Calculated properties

## cubic ZnO (F-43m), under biaxial strain of +2% in the (001) plane
DFT (PBE) results
hole mass (harmonic mean over directions): 0.336 m_e
experiment: unstrained ZnO (wurtzite, P63mc): hole mass = 0.59 m_e

## MgGeN2 (R-3m)
DFT (PBEsol) results
hole mass (harmonic mean over directions): 0.693 m_e
shear modulus (Hill average): 152.9 GPa
Young's modulus (Hill average): 365.2 GPa
elastic constant C11: 456.5 GPa
elastic constant C12: 115.0 GPa

## Ba3PbSe4 (Pm-3m)
DFT (LDA) results
remark: doubtful
hole mass (harmonic mean over directions): 0.201 m_e

## rhombohedral ScYN₂ (R3m)
DFT (LDA) results
remark: doubtful
hole mass (harmonic mean over directions): 1.533 m_e